Calculated properties

| crystal | case | theory | breaking Al-H bond distance at the TS [angstrom] | ν‡ (magnitude of the imaginary frequency, fixed slab) [1/cm] | net Bader charge of the adsorbate at the transition state [e] | zero-point energy correction to the forward activation energy [eV] |
|---|---|---|---|---|---|---|
| H atom transfer from adsorbed AlHF₂ to the Al-terminated Ni₂Al₃(101̄1) surface, leaving AlF₂* | - | rev-vdW-DF2 | 3.53 | 34 | -1.50 | -0.03 |
| the reaction AlH(CH3)2* → Al(CH3)2* + H* on Al/Sc-terminated Al3Sc(111) precovered with 4.3 N(CH3)2 per nm² | 1.16 nm² cell | rev-vdW-DF2 | 2.02 | 338 | -0.26 | -0.06 |